Calculated properties

monoclinic HfO2 in P21/c, Cd_Hf defect, total magnetic moment 1 μB for q = -1 and 0 μB for q = -2; HISS (remark: one charge is never the lowest (negative U); the host also self-traps holes; such values missed their lab check); vertical emission energy if radiative (hole capture at charge -2): 0.40 eV; vertical photoionization energy (hole release from charge -1): 3.05 eV